{"compound": "rhombohedral GaLa2Te", "space_group": "R-3m, rhombohedral", "method": "DFT (PBEsol)", "elastic-constant Debye temperature T_D [K]": 196.5}
{"compound": "orthorhombic Ir2BC3", "space_group": "Fmm2, orthorhombic", "method": "HSE06 hybrid DFT", "elastic-constant Debye temperature T_D [K]": 677.8}
{"compound": "monoclinic TaSc2C2", "space_group": "C2/c, monoclinic", "method": "HSE06 hybrid DFT", "elastic-constant Debye temperature T_D [K]": 567.4}
{"compound": "orthorhombic Sn2CaTe3", "space_group": "Immm, orthorhombic", "method": "DFT (PBEsol)", "elastic-constant Debye temperature T_D [K]": 219.6}
{"compound": "cubic Cu3Cr", "space_group": "Pm-3m, cubic", "system": "on the lattice of CrIr3", "method": "BEEF-vdW", "elastic-constant Debye temperature T_D [K]": 304.7}
{"compound": "orthorhombic Au2MgCa2", "space_group": "Immm, orthorhombic", "method": "HSE06 hybrid DFT", "elastic-constant Debye temperature T_D [K]": 175.1}
{"compound": "orthorhombic FeMoV6", "space_group": "Cmmm, orthorhombic", "method": "MACE-MPA-0 (machine-learned potential)", "elastic-constant Debye temperature T_D [K]": 433.7}
{"compound": "Sr2PbO4", "space_group": "I4/mmm", "method": "vdW-DF-C09", "elastic-constant Debye temperature T_D [K]": 378.2}